Simulation summary

[r2SCAN+D3(BJ)] Li₂TeI₆ [R3̄]: cell volume per atom = 35.0 Å³ per atom
[PET-OMat-S (machine-learned potential)] ordered Co₂NiAl₁.₅In₁.₅ [I4/mmm]: Voigt–Reuss–Hill shear modulus = 34.93 GPa, E_VRH = 96.83 GPa, maximum zone-centre vibrational frequency of the computational cell = 274.9 cm^-1, mixing energy relative to Co₂NiAl₃ and Co₂NiIn₃ in the P4/mmm structure = 84.34 meV atom⁻¹, VRH Poisson's ratio = 0.386, longitudinal sound speed in the polycrystalline material = 4.879 km/s
[DFT-PBEsol] CaCo₂O₆ [P3̄1m], uniaxially strained by +2.25% along [112̄0]: average DOS within approximately ±0.2 eV of the Fermi level = 0.546 states/eV per atom, spin polarisation near the Fermi level = -93.48 %, largest atomic spin magnetic moment = 1.121 μB, elastic strain energy = 2.843 meV atom⁻¹, σ_uniaxial (tensile > 0) = 3.733 GPa
[DFT-HSE06] SrMg3S4 [P4/mmm]: calculated E_g = 3.17 eV
[HSE06+D3(BJ)] SnTeHBr [R3m]: lowest ω_opt(Γ) (< 0 if imaginary) = 31.07 cm^-1
[DFT-r2SCAN] ordered In₀.₇₅Al₀.₂₅As₀.₅Sb₀.₅ [Cmm2], uniaxially strained by -1% along [010]: cell volume per atom = 30.0 Å³ per atom
[DFT-r2SCAN] Zn3STe2 [Cmc21]: formation energy from the elements = -0.68 eV/atom
[DFT-r2SCAN] Cd₂Mg₃ZnTe₆ [P1]: formation energy from the elements = -0.81 eV/atom
[optB88-vdW] CuAuCdSiTe₄ [I4̄]: formation energy from the elements = -0.15 eV/atom
[MS-B86bl] Sr2CaCu [P4mm]: cell volume per atom = 38.8 Å³ per atom
[DFT-r2SCAN] NiAg₂In [I4/mmm]: calculated density = 9.890 g/cc, average distance from each atom to its closest neighbor = 2.771 angstrom, unit-cell parameter a = 3.918 angstrom, c-axis lattice parameter = 8.512 angstrom, mean distance between the nickel site and the 12 closest atoms = 2.852 angstrom
[DFT-r2SCAN] AgAlSTe [I2₁2₁2₁]: lowest ω_opt(Γ) (< 0 if imaginary) = 12.42 cm^-1, lattice thermal conductivity at 300 K, averaged over x, y and z = 0.468 W/(m K), directionally averaged lattice thermal conductivity at 300 K without isotope scattering = 0.468 W/(m K)